DFT results

[PBE0-D3(BJ)/SMD//B3LYP-D4] Si–Si bond cleavage in the SiGe cluster model SiF3-Si(SiH3)2GeH3 by OH⁻ in aqueous solution, 3 additional explicit H₂O, etchant at 1 mol L⁻¹, associative reaction path (remark: this method missed its lab check): maximum Gibbs energy rise from the reactants or any minimum to a later transition state at 25 °C = 55.1 kJ mol⁻¹, base-10 logarithm of the per-bond Eyring rate in s⁻¹ at 25 °C and an etchant concentration of 1 mol L⁻¹ = 3.1
[r2SCAN-D4/SMD//B3LYP-D4] the aqueous oxidation of the Si-H bond of SiH(SiH3)2-H (a cluster model of silicon) by H2O2, 2 further explicit waters, etchant at 1 mol/L, an alternative to the lowest path found, one-step oxidation (remark: this method missed its lab check; a closed shell was kept, though an open one is lower): maximum Gibbs energy rise from the reactants or any minimum to a later transition state at 25 °C = 101.0 kJ mol⁻¹
[ωB97M-V/SMD//B3LYP-D4] Si–O bond cleavage in Si(OSiH3)2(OH)-OH (SiO2 cluster model) by HF2⁻ and NH4⁺ in aqueous solution, 1 M pre-complexed etchant, +3 explicit H2O, associative route (remark: this method missed its lab check): maximum Gibbs energy rise from the reactants or any minimum to a later transition state at 25 °C = 58.2 kJ mol⁻¹, log10 of the per-bond transition state theory rate in s⁻¹ at 25 °C with 1 M preformed etchant complex = 2.6
[PBE0-D3(BJ)/SMD//B3LYP-D4] the aqueous cleavage of the Si-O bond of Si(CH3)F2-OSiH3 (a cluster model of a low-k organosilicate) by water, 3 further explicit waters, in pure water, associative path (remark: this method missed its lab check): maximum Gibbs energy rise from the reactants or any minimum to a later transition state at 25 °C = 70.2 kJ mol⁻¹, per-bond log10 TST rate (rate in s⁻¹) in water alone at T = 25 °C = 0.5
[LC-ωPBE-D3(BJ)/SMD//B3LYP-D4] the aqueous cleavage of the Si-N bond of SiF3-N(CH3)2 (a cluster model of SiCN) by water, 3 further explicit waters, in pure water, associative path (remark: this method missed its lab check; ωB97M-V's Si-N barriers are far below those from measured etch rates): maximum Gibbs energy rise from the reactants or any minimum to a later transition state at 25 °C = 48.9 kJ mol⁻¹, per-bond log10 TST rate (rate in s⁻¹) in water alone at T = 25 °C = 4.2
[LC-ωPBE-D3(BJ)/SMD//B3LYP-D4] aqueous oxidation of the Si-H bond of SiH(NH2)2-H (a cluster model of hydrogen-rich nitride or polysilazane) by peracetic acid, microsolvated by 3 additional H2O, c(etchant) = 1 mol/L, oxidation in multiple steps (remark: this method missed its lab check; probably overstates the barrier, as another protonated group would leave first): maximum Gibbs energy rise from the reactants or any minimum to a later transition state at 25 °C = 75.8 kJ mol⁻¹, base-10 logarithm of the per-bond Eyring rate in s⁻¹ at 25 °C and an etchant concentration of 1 mol L⁻¹ = -0.5
[ωB97M-V/SMD//B3LYP-D4] water attack on cluster-modeled AlN (AlCl2(H2O)-NH2) with Al-N bond rupture in aqueous solution, +3 explicit H2O, pure H2O, hydrolysis (remark: this method missed its lab check; the metal has fewer neighbors than in many solids, so may react far more easily than its film; the metal may hold too few waters; ωB97M-V's barriers on metals are below measured ones): maximum Gibbs energy rise from the reactants or any minimum to a later transition state at 25 °C = 38.1 kJ mol⁻¹, per-bond log10 TST rate (rate in s⁻¹) in water alone at T = 25 °C = 6.1
[PBE0-D3(BJ)/SMD//B3LYP-D4] splitting of Hf(OH)3-OHf(OH)3 (model cluster for HfO2) at its Hf–O bond by aqueous HF with two etchant molecules taking part, with 3 extra explicit solvent waters and 1 molar etchant (already assembled), an alternative to the lowest-lying pathway found, new ligand first attaches to the metal center (remark: this method missed its lab check; the metal has fewer neighbors than in many solids, so may react far more easily than its film; the metal may hold too few waters; ωB97M-V's barriers on metals are below measured ones; forms with a further bridge, which can be much lower, were left out): maximum Gibbs energy rise from the reactants or any minimum to a later transition state at 25 °C = 53.7 kJ mol⁻¹